DFT results

polar orthorhombic (Pca21) HfO₂ with Y on 6.25% of the cation sites and H on 3.12% of the anion sites, relaxed lattice parameters and positions (zero stress), one Hf₃₀Y₂O₆₂H₂ SQS, no configurational averaging by r2SCAN+rVV10 (remark: not checked against measurements) → cell length a 5.240 Å, b-axis length 5.032 Å, c-axis lattice parameter 5.065 Å
2×1-reconstructed clean Ge(001) surface at −3.0% biaxial in-plane strain, reaction Si2H6(g) → SiH3* + SiH3* (dissociative adsorption; the two halves go to the two atoms of one dimer) at whichever two nearby dimer atoms give the lowest path (bare Ge and bare Ge), A = 2.41 nm² per surface cell by RPBE//r2SCAN+rVV10 (remark: r2SCAN+rVV10 missed its lab check on barriers; a lower path may exist) → ΔE‡ (from the adsorbed state) 0.99 eV, relative energy of the transition state (zero = separated reactants) 1.22 eV, ΔE‡_rev 2.18 eV, overall barrier height, largest energy difference between any state and a later, higher one 1.22 eV
bare Rh(111), C atom (in C8H13Pt; bonded to 3 H and C) of the adsorbed product of the step Pt(MeCp)Me3 → Pt(MeCp)Me2* + Me*, coverage 1.01 per nm² by PBEsol ΔSCF on r2SCAN+rVV10 geometries (remark: not checked against measurements; the product may have lower forms) → core-level C 1s binding-energy shift (relative to C bonded to 3 H and C in gaseous Pt(MeCp)Me3, after adding the adsorbate-free surface's work function) -1.16 eV
Al diffusion along the Σ11 (113)[1-10] symmetric tilt grain boundary in bcc Mo by RPBE (remark: the same calculation in r2SCAN missed its lab check) → E_m of the Al–vacancy complex on Mo sites, ∥ [1-10] 1.49 eV, E_m of the Al–vacancy complex on Mo sites, ∥ [33-2] 1.71 eV, Al interstitial/interstitialcy migration energy, [1-10] direction 0.88 eV, Al interstitial/interstitialcy migration energy, [33-2] direction 1.85 eV
amorphous ternary oxide containing indium and zinc in a mole ratio of 5 to 1, In atom (bonded to 6 O at 2.13 to 2.28 Å) (the lower in coupling of 2 such), sample 5, generated by quenching, no defect introduced by LAK on r2SCAN geometries (remark: such values missed their lab check, which had only other elements; a learned potential made the glass) → ¹¹⁵In C_Q 50 MHz
P substituting for Al at the coincidence interface of NiAl(110) with two sheets of graphene, most stable site, one solute atom per 1.04 nm², matched at 9:20 surface cells, rotated by 30°, graphene strained by 0.8% and -1.2% by r2SCAN+rVV10 (remark: an idealized interface, with no sites tried inside the graphene) → d_min(P-Ni) at the P solute 2.34 Å, d_min(P-Al) at the P solute 2.88 Å, P solute charge from Bader analysis -0.60 e, Voronoi volume V_V of solute P 14.8 Å³
HF + Si(OH)₃(CH₂SiF₃) → Si(OH)₃(CH₃) + SiF₄ (in water), undissociated species, c = 1 mol/L, pure H2O as implicit solvent only by LC-ωPBE-D3(BJ)/SMD//B3LYP-D4 (remark: checked against only a few measurements; the continuum hydrates HF too weakly) → ΔG at 25 °C -86.9 kJ mol⁻¹
reaction Cu(Me-amd)* → Cu(CH3NC(CH3)NCH2)* + H* on Al/Cu-terminated η2-CuAl(001) (axes b < c < a), Me-amd: N,N'-dimethylacetamidinate by harmonic transition-state theory on rev-vdW-DF2 (remark: this method missed its lab check on barriers; the barrier may be too low, as DFT didn't follow the whole path) → log10(k_1/s⁻¹), forward step, T = 200 °C -1.8, log10(k_1/s⁻¹), forward step, T = 300 °C 0.8, log10(k_1/s⁻¹), forward step, T = 400 °C 2.6, log10(k_rev/s⁻¹) at 300 °C, per site at unit coverages 0.3, log10 of the reactive sticking coefficient at 300 °C 0.0